We ran r2SCAN-D4//ωB97X-D3(BJ) on the product complex for the gas-phase protonolysis reaction MoF₅ + HCl → MoClF₄ + HF (doublet state) (remark: not checked against measurements) and found that its enthalpy relative to the separated reactants at 298 K is -31.2 kJ mol⁻¹. When the surface reaction HCOOH_ads → HCO_ads + OH_ads over Ru(0001) is calculated with r2SCAN+rVV10//rev-vdW-DF2 (remark: the same calculation in rev-vdW-DF2 missed its lab check), the transition-state energy relative to the adsorbed reactant is 0.23 eV and the E_TS relative to the gas-phase reactant is -0.79 eV.